rev-vdW-DF2 predicts that the molybdenum (110) surface with adsorbed SiH (periodic surface cell of 1.12 square nanometres) has a φ (coverage 0.9 nm⁻²) of 4.88 eV, an average Bader charge per adsorbate at a coverage of 0.9 nm⁻² of -0.33 e, a φ (coverage 2.7 nm⁻²) of 4.90 eV, an average Bader charge per adsorbate at a coverage of 2.7 nm⁻² of -0.28 e, a φ (coverage 5.3 nm⁻²) of 4.76 eV and an average Bader charge per adsorbate at a coverage of 5.3 nm⁻² of -0.23 e. rev-vdW-DF2 predicts that a layer of N(ads) on Si-terminated C49-TiSi$_{2}$(021) (axis convention a < c < b) (periodic surface cell of 1.36 square nanometres) (remark: the surface itself rearranges; at best metastable in rev-vdW-DF2; may be far too high, as forms that rebuild the surface were set aside) has a φ (coverage 16.2 nm⁻²) of 5.22 eV and an average Bader charge per adsorbate at a coverage of 16.2 nm⁻² of -1.97 e. rev-vdW-DF2//r²SCAN+rVV10 gives F adsorbed on clean Ru(0001), coverage 23.8 nm⁻² (in-plane supercell area: 0.76 nm2) (remark: a rebuilt layer, which a real surface needn't reach; r2SCAN+rVV10 missed its lab check on level shifts) a WF of 7.67 eV and a ΔWF vs. unmodified surface of 2.44 eV. r²SCAN+rVV10 gives initially bare Al(110), after adsorbing 2.2 I per nm² (0.90 nm² cell) (remark: this method missed its lab check on level shifts) a WF of 4.34 eV and a ΔWF vs. unmodified surface of 0.16 eV. r²SCAN predicts that an unsupported nanowire of diameter 1.52 nm with its axis along [110], made of cubic ruthenium monoaluminide (Pm$\bar{3}$m, no. 221) (58 atoms per unit cell, composition Al$_{29}$Ru$_{29}$) (remark: this method missed its lab check on elements' work functions; magnetic here, unlike the bulk, perhaps spuriously) has a work function Φ of 4.33 eV. PBEsol on rescaled r²SCAN geometries gives a freestanding (110) thin film (t = 0.61 nm) of cubic nickel monoaluminide (Pm$\bar{3}$m, no. 221) (thickness of 3 atomic planes) (remark: this method missed its lab check on elements' work functions) a work function Φ of 4.78 eV. RPBE on rescaled r²SCAN geometries gives an unsupported nanowire of diameter 0.57 nm with its axis along [100], made of cubic metallic silver (Fm$\bar{3}$m, no. 225) (6 atoms in one repeat length) (remark: this method missed its lab check on elements' work functions; may not be converged in k-points) a work function Φ of 3.89 eV. r²SCAN+rVV10 predicts that Ir(111) at zero adsorbate coverage (in-plane supercell area: 0.76 nm2) has a WF of 5.65 eV. r²SCAN+rVV10 predicts that Zn grown pseudomorphically on Au(110) (3 ML coverage) (remark: two layers have merged into one denser, buckled layer) has a WF of 4.18 eV, a shortest bond from the contact layer to a substrate Au atom of 2.58 Å, a first-layer Bader charge per atom of 0.39 e and an absolute Hirshfeld spin moment per atom of the top layer of 0.00 μB. r²SCAN+rVV10 gives Li adatom on free-standing DV-graphene (relaxed adsorbed position, 70 atoms per periodic cell of the sheet) a work function on the side with the atom of 4.03 eV. RPBE on rescaled r²SCAN geometries predicts that a free-standing 0.41 nm diameter [110] nanowire of TaP (I41md) (4 atoms per repeat, as Ta2P2) (remark: this method missed its lab check on elements' work functions) has a work function Φ of 4.45 eV. rev-vdW-DF2 gives layer of Cl adatoms on the Si-terminated (111) surface of NiSi$_{2}$ (periodic surface cell of 1.15 square nanometres) (remark: the surface itself rearranges) a φ (coverage 8.7 nm⁻²) of 5.73 eV, an average Bader charge per adsorbate at a coverage of 8.7 nm⁻² of -0.68 e, a φ (coverage 9.5 nm⁻²) of 5.68 eV, an average Bader charge per adsorbate at a coverage of 9.5 nm⁻² of -0.68 e, a φ (coverage 11.3 nm⁻²) of 5.58 eV and an average Bader charge per adsorbate at a coverage of 11.3 nm⁻² of -0.67 e.